Computed values

Ho4Ni11In20 [C2/m, no. 12] was studied in DFT (r2SCAN), where its atomic volume equals 18.7 Å^3/atom.
Within r²SCAN+rVV10, Tl2PmDyS4 [P2/m] is found to have an atomic volume of 26.4 Å^3/atom.
Cs3Ag2CoCl9 [P-3m1, no. 164] was studied in r²SCAN+U+rVV10, where its atomic volume equals 25.9 Å^3/atom.
Within DFT (r2SCAN), ZrTiIr2 [P4/mmm] is found to have an atomic volume of 16.2 Å^3/atom.
WPd6Pt2 [C2/m, no. 12] was studied in DFT (r2SCAN), where its atomic volume equals 14.9 Å^3/atom.
Sc4Ni2Pd [R-3m, no. 166] was studied in DFT (r2SCAN), where its atomic volume equals 18.1 Å^3/atom.
TiNi6Al5 [Immm, no. 71] was studied in DFT (r2SCAN), where its atomic volume equals 12.0 Å^3/atom.
Within DFT (r2SCAN), Hf4MnSb2 [I4/mcm, no. 140] is found to have an atomic volume of 22.1 Å^3/atom.
ZrSnBi [P4/nmm, no. 129] was studied in r²SCAN+rVV10, where its atomic volume equals 24.8 Å^3/atom.
Sr2FeNbO6 [Fm-3m, no. 225] was studied in r²SCAN+U, where its atomic volume equals 12.6 Å^3/atom.
InCl4 [C2/m, no. 12] was studied in r²SCAN+rVV10, where its atomic volume equals 30.9 Å^3/atom.
Within r²SCAN+U, Na4V2(PO4)3 [Cc, no. 9] is found to have an atomic volume of 11.7 Å^3/atom.
Within DFT (r2SCAN), Y2MnAuC [P4/mmm, no. 123] is found to have an atomic volume of 19.1 Å^3/atom.
Within DFT (r2SCAN), La3Ni7Ge4 [C2/m, no. 12] is found to have an atomic volume of 16.8 Å^3/atom.
Within r²SCAN+U, Ca2FeRhO6 [P-1] is found to have an atomic volume of 11.3 Å^3/atom.
Within DFT (r2SCAN), Ni3Cu [P6_3/mmc, no. 194] is found to have an atomic volume of 10.7 Å^3/atom.
La3Ir3Ga2 [Cmcm, no. 63] was studied in DFT (r2SCAN), where its atomic volume equals 22.3 Å^3/atom.
Within r²SCAN+rVV10, Ba2SrSnN [P4/mmm, no. 123] is found to have an atomic volume of 31.6 Å^3/atom.
Sr5Bi3F [I4/mcm, no. 140] was studied in r²SCAN+rVV10, where its atomic volume equals 33.7 Å^3/atom.
Within DFT (r2SCAN), NaBaVO4 [Cmcm, no. 63] is found to have an atomic volume of 17.1 Å^3/atom.
Within r²SCAN+rVV10, KLiTiTe3 [P2_1/m, no. 11] is found to have an atomic volume of 28.9 Å^3/atom.
VPt7Ge2 [I4/mmm, no. 139] was studied in DFT (r2SCAN), where its atomic volume equals 15.9 Å^3/atom.
Within DFT (r2SCAN), CaPt2Al4 [Pnma, no. 62] is found to have an atomic volume of 17.5 Å^3/atom.
Within r²SCAN+rVV10, TlZrS2Cl [P21/m] is found to have an atomic volume of 26.0 Å^3/atom.
Within DFT (r2SCAN), NaAgS2O3·H2O [Pc] is found to have an atomic volume of 13.6 Å^3/atom.
Ba4O3F2 [C2/m, no. 12] was studied in DFT (r2SCAN), where its atomic volume equals 23.4 Å^3/atom.
Pd4AgZn15 [P4/mmm, no. 123] was studied in DFT (r2SCAN), where its atomic volume equals 14.0 Å^3/atom.
Within DFT (r2SCAN), V5MoGe2 [P-4m2, no. 115] is found to have an atomic volume of 13.6 Å^3/atom.
Within DFT (r2SCAN), Sb3O(PO4)3 [P2_1/m, no. 11] is found to have an atomic volume of 15.6 Å^3/atom.
MgVGe [P4/nmm] was studied in DFT (r2SCAN), where its atomic volume equals 17.0 Å^3/atom.
Within DFT (r2SCAN), Ca2US4 [Pbam, no. 55] is found to have an atomic volume of 24.5 Å^3/atom.
Within DFT (r2SCAN), HfRhPdCu [F-43m, no. 216] is found to have an atomic volume of 15.1 Å^3/atom.